Calculated properties

| formula | symmetry | system | theory | remark | formation energy [eV/atom] | experimental value |
|---|---|---|---|---|---|---|
| In6NP4As | P3m1 | - | TPSS | doubtful: it includes the strain energy of another functional's geometry | -0.1 | - |
| rhombohedral BaTiO3 | R3m, #160 | - | r2SCAN+D3(BJ)-ATM | - | -3.5 | BaTiO3 (P4mm): formation enthalpy = -1659.8 kJ/mol, or -3.4405 eV/atom (298 K) |
| tetragonal BaMgAg2Al intermetallic | I-4m2, #119 | - | vdW-DF-cx | doubtful: it includes the strain energy of another functional's geometry | -0.3 | - |
| rhombohedral Na4BaAs2 (sodium barium arsenide) | R-3m, #166 | - | DFT-PBEsol | - | -0.6 | - |
| WCo2Ni | P4/mmm | - | r2SCAN+rVV10 | doubtful: it includes the strain energy of another functional's geometry | 0.1 | - |
| Li2CdSnS4 | I-42m | - | DFT-PBEsol | - | -0.9 | - |
| tetragonal MnNi5Ga2 intermetallic | I4/mmm, #139 | - | DFT (LDA) | not the ground state; doubtful: it includes the strain energy of another functional's geometry | -0.2 | - |
| hexagonal Rb2AgCuTe2 (rubidium silver copper telluride) | P-6m2, #187 | - | SevenNet-0 (machine-learned potential) | - | -0.6 | - |
| trigonal ordered Mg0.8Cd0.2Te | P3m1, #156 | - | DFT-r2SCAN | - | -1.0 | - |
| hexagonal Hf4CdGaN2 (hafnium cadmium gallium nitride) | P-6m2, #187 | - | PET-OMat-S (machine-learned potential) | - | -1.1 | - |
| tetragonal PdPtAuZn intermetallic | I4/mmm, #139 | - | DFT-PBEsol | - | -0.3 | - |
| Nb2Se | C2/m | - | optB88-vdW | doubtful: it includes the strain energy of another functional's geometry | -0.5 | - |
| orthorhombic Ti3TaCo4Ge4 (titanium tantalum cobalt germanide) | Pmm2, #25 | - | DFT-r2SCAN | doubtful: it includes the strain energy of another functional's geometry | -0.2 | - |
| tetragonal ordered Si0.5Ge0.5O2 | I-4, #82 | - | optB88-vdW | doubtful: it includes the strain energy of another functional's geometry | -2.1 | - |
| monoclinic Ag4Zn2TiGeTe8 | C2, #5 | - | AM05 | doubtful: it includes the strain energy of another functional's geometry | -0.1 | - |
| hexagonal Fe6AlGe (iron aluminum germanide) | P-6m2, #187 | FM | DFT-r2SCAN | - | -0.1 | - |
| MgSc2SiS6 | R-3 | - | DFT-r2SCAN | - | -1.5 | - |
| hexagonal MnGa2Al6 intermetallic | P-62c, #190 | - | SOGGA | - | 0.0 | - |
| CrIr2 | C2/m | - | AM05 | doubtful: it includes the strain energy of another functional's geometry | -0.2 | - |
| tetragonal NbTiPt6 intermetallic | P4/mmm, #123 | - | DFT-PBEsol | - | -0.7 | - |
| monoclinic FeCo3Au3 intermetallic | Cm, #8 | - | DFT-r2SCAN | doubtful: it includes the strain energy of another functional's geometry | 0.1 | - |
| tetragonal MoCoPt2 intermetallic | P4/mmm, #123 | - | PET-OMat-S (machine-learned potential) | - | -0.1 | - |
| Fe2Co2Ga | R-3m | - | DFT-r2SCAN | - | -0.2 | - |
| Ba2YAgO4 | P4/mmm | - | DFT-PBEsol | - | -2.5 | - |
| rhombohedral LiZnSeH | R-3m, #166 | - | DFT-r2SCAN | - | -0.7 | - |
| orthorhombic ScZr2In3 intermetallic | Cmmm, #65 | - | r2SCAN-L | doubtful: it includes the strain energy of another functional's geometry | -0.4 | - |
| tetragonal Ag12In3Sn intermetallic | P4/mmm, #123 | - | DFT-r2SCAN | - | 0.0 | - |
| monoclinic K3Nb2S11 (potassium niobium sulfide) | C2/c, #15 | - | DFT-HSE06 | doubtful: it includes the strain energy of another functional's geometry | -0.9 | - |
| trigonal Sc2MnIr3 intermetallic | P-3m1, #164 | - | DFT-r2SCAN | - | -0.9 | - |
| trigonal TaMo3Se3Te5 | P3m1, #156 | - | PET-OMat-S (machine-learned potential) | doubtful: it includes the strain energy of another functional's geometry | -0.4 | - |
| ReNi7 | P-6m2 | - | SCAN | doubtful: it includes the strain energy of another functional's geometry | 0.1 | - |
| monoclinic ordered HgS0.75Te0.25 | Pm, #6 | - | PET-OMat-S (machine-learned potential) | - | -0.1 | - |